Simulation summary

1. Ge→C substitution at the NiGe(001)/Ge(001) junction interface, 1.03 x 10^14 cm^-2: hybrid DFT (HSE06) (remark: another sort of site lies lower; the Fermi level reaches a band edge; a coarse k-mesh; an idealized interface; the same calculation in r2SCAN failed its lab check) ΔΦ<sub>Bn</sub> (doped − undoped) -0.11 eV
2. InP/In0.5Ga0.5As on InP(001): HSE06+SOC ΔE<sub>c</sub> (In<sub>0.5</sub>Ga<sub>0.5</sub>As relative to InP) -0.294 eV, ΔE<sub>v</sub> (InP relative to In<sub>0.5</sub>Ga<sub>0.5</sub>As) -0.438 eV, computed bandgap of InP 1.384 eV, computed bandgap of In<sub>0.5</sub>Ga<sub>0.5</sub>As 0.652 eV
3. Rh2Si on Si(111), with segregated Ti: r2SCAN with HSE06 band edges (remark: this method failed its lab check) n-type Schottky barrier 0.57 eV, p-type Schottky barrier 0.55 eV
4. La<sub>2</sub>Sn<sub>5</sub> on top of Ga<sub>2</sub>AsSb(001): DFT (r2SCAN) interfacial energy -0.01 J/m2